According to DFT (r2SCAN), a Cr substitutional on Ti (CrTi) in rhombohedral TiBaO3 (25% Cr doping) has a lattice constant a of 5.650 Å, a lattice constant c of 6.946 Å, a mean distance from the doped site to its 6 nearest neighbours of 1.976 Å and a change in volume per atom of -1.567 %. At the DFT (r2SCAN) level, a Mn substitutional on Fe (MnFe) in Ruddlesden-Popper Fe2Sr3O6 (substitution level 1/8) (remark: not the ground state) shows a substitution energy of -1.42 eV. According to DFT (r2SCAN), Zr4Pd4Cu4Ga2AlIn (I-42m) has a density of 8.552 g/cm³, a mean distance to the nearest neighbour of 2.697 Å, a lattice constant a of 6.321 Å, a lattice constant c of 12.89 Å, a mean distance from Al to its 8 nearest neighbours of 2.652 Å and a mean distance from In to its 8 nearest neighbours of 2.895 Å. At the r2SCAN+rVV10 level, a (110) slab of Ni5Rh4Cr4 (I4/m, #87) (6.5-Å-thick slab) shows a density of states within about 0.2 eV of the Fermi level of 0.990 states/eV per atom, a spin polarisation near the Fermi level of 58.88 % and a largest spin moment on one atom of 3.168 μB. According to r2SCAN+rVV10+SOC, a (010) slab of AgW7 (Cmmm, #65) (11.1-Å-thick slab) has a density of states within about 0.2 eV of the Fermi level of 0.661 states/eV per atom. At the DFT (r2SCAN) level, a (100) slab of RuMnLaP2 (I-4m2, #119) (8.0-Å-thick slab) (remark: doubtful: it includes the strain energy of another functional's geometry) shows a surface energy of 1.27 J/m². According to DFT (r2SCAN), a Pt substitutional on Ag (PtAg) in InAg2Mg (Fm-3m, #225) (substitution level 1/16) has a lattice constant a of 6.674 Å, a mean distance from the doped site to its 8 nearest neighbours of 2.809 Å and a change in volume per atom of -0.708 %. According to DFT (r2SCAN), a Fe substitutional on Ni (FeNi) (next to 4 In and 8 Ni) in InNi6Sb (P4/mmm, #123) (substitution level 1/24) has a lattice constant a of 3.710 Å, a lattice constant c of 7.342 Å, a mean distance from the doped site to its 12 nearest neighbours of 2.635 Å and a change in volume per atom of 0.647 %. At the DFT (PBEsol) level, Mg2ZnHgSe4 (Cm) shows a hole mass (harmonic mean over directions) of 0.299 m_e, a shear modulus (Hill average) of 16.88 GPa, a Young's modulus (Hill average) of 45.69 GPa, a highest zone-centre vibration of the computed cell of 295.1 cm⁻¹, an energy of mixing from MgHgSe2 and MgZnSe2 in the Cm structure of 5.618 meV/atom and a Poisson's ratio (Hill average) of 0.353. At the DFT (r2SCAN) level, Te substituting for Se (next to 2 Cd and 2 Zn) in CdZn3Se4 (Amm2) (1 in 16) shows a substitution energy of 0.83 eV. At the DFT (PBEsol) level, a N substitutional on O (NO) (next to 2 Ir) in Ir2Ca2O7 (I41/amd, #141) (substitution level 1/28) shows a substitution energy of 2.23 eV. According to DFT (r2SCAN), a (100) slab of ZnPt2Sc (I-4m2, #119) (7.6-Å-thick slab) has a theoretical band gap of 0.00 eV. According to hybrid DFT (HSE06), FeP4 (C2221) has a theoretical band gap of 1.85 eV. Experiment gives FeP4 (monoclinic, P21/c) a band gap of 0.32 eV (300 K, thermal gap, twice the resistivity activation energy, resistivity vs temperature). At the DFT (r2SCAN) level, a (100) slab of In3AsS2 (Immm, #71) (7.9-Å-thick slab) shows a density of states within about 0.2 eV of the Fermi level of 0.160 states/eV per atom. According to Stillinger-Weber (force field), Zn3Se2Te (F222) has an elastic constant C44 of 33.67 GPa, a Poisson's ratio (Hill average) of 0.316, a longitudinal speed of sound in a polycrystal of 4.628 km/s, a transverse speed of sound in a polycrystal of 2.401 km/s and an elastic Debye temperature of 274.6 K. At the r2SCAN+D3(BJ)-ATM level, AlCu4Sc5 (P4/mmm, #123) shows a density of states within about 0.2 eV of the Fermi level of 0.627 states/eV per atom. According to r2SCAN+D3(BJ), neutral H in an interstitial position (H_i) in NbK2Cl6 (P-3m1, #164) (vs. pure elements, 27 atoms/cell) has a formation energy of 0.43 eV. At the rev-vdW-DF2 level, the (110) surface of Hf2MoPtSi2 (Pmc21) (10.1 Å film) shows a work function of 4.88 eV. At the DFT (r2SCAN) level, a neutral Nb-on-V antisite in NbV2 (Fd-3m) (24-atom cell, Nb-rich) shows a formation energy of 0.26 eV. According to DFT (PBEsol), a (100) slab of CoYSi (P4/nmm, #129) (9.8-Å-thick slab) has a work function of 3.45 eV. At the r2SCAN+rVV10 level, a Fe substitutional on Zn (FeZn) in SnZnCu2S4 (I-42m, #121) (substitution level 1/4) shows a net spin moment of the cell of 4 μB and a largest spin moment on one atom of 3.275 μB. According to HISS, Co3Ti2Si (P63/mmc, #194) has a density of states within about 0.4 eV of the Fermi level of 0.524 states/eV per atom. According to DFT (PBEsol), a (10-10) slab of InAuSc (P-62m, #189) (4.4-Å-thick slab) has a density of states within about 0.2 eV of the Fermi level of 1.228 states/eV per atom. According to PBEsol+U+SOC, a (10-10) slab of PrLi3Sb2 (P-3m1, #164) (3.9-Å-thick slab) has a density of states within about 0.2 eV of the Fermi level of 0.433 states/eV per atom, a largest spin moment on one atom of 1.918 μB and a largest orbital moment on one atom, in size of 1.802 μB. At the rVV10 level, sudovikovite (PtSe2) shows a density of states within about 0.4 eV of the Fermi level of 0.300 states/eV per atom. At the r2SCAN+D3(BJ)-ATM level, a neutral S-site vacancy (VS) (site 1 of 7) in ordered NbMoS3.5Se0.5 (Pm, #6) (vs. pure elements, 24 atoms/cell) shows a formation energy of 3.20 eV. According to PET-OMat-S (machine-learned potential), Co3Zn5Pt (Imm2, #44) has a volume of 13.0 Å³ per atom. At the hybrid DFT (HSE06) level, RbCoO6I (P312) shows a largest spin moment on one atom of 1.034 μB. At the hybrid DFT (HSE06) level, ordered Sr2Si0.25Ge0.75O4 (P1, #1) shows a volume of 14.8 Å³ per atom. According to DFT (LDA), an Au substitutional on Al (AuAl) in AlFe3 (Fm-3m, #225) (substitution level 1/8) (remark: doubtful: it includes the strain energy of another functional's geometry) has a substitution energy of 2.14 eV. At the DFT (r2SCAN) level, the (100) surface of Nb2Pd (Fmmm) (5.4 Å film) shows a density of states within about 0.2 eV of the Fermi level of 0.778 states/eV per atom. According to DFT (PBEsol), a neutral Ga antisite on the Cr site (GaCr) in GaCrTaC (P-6m2, #187) (vs. pure elements, 32 atoms/cell) has a formation energy of 1.97 eV.